First-principles data

crystal; symmetry; functional; formation energy [eV per atom]
NaCu2VO4; C2/c, no. 15; r²SCAN; -1.69
NiPd3Si4; P21/m, no. 11; r²SCAN; -0.49
AgCuSb2S4; Pmc21; r²SCAN+D4; -0.29
Ba4Sb2O9; P63/m, no. 176; r²SCAN; -2.48
fergusonite YNbO4; C2/c, no. 15; LDA; -3.54
ZnBe3Te4; P3m1; r²SCAN+rVV10; -0.45
Ru3SeS5; P212121; r²SCAN; -0.66
In2Ge2O7; Fd-3m, no. 227; r²SCAN+rVV10; -1.92